Computed values

- MgPb2S3 (Immm): r²SCANh calculated band gap 1.3 eV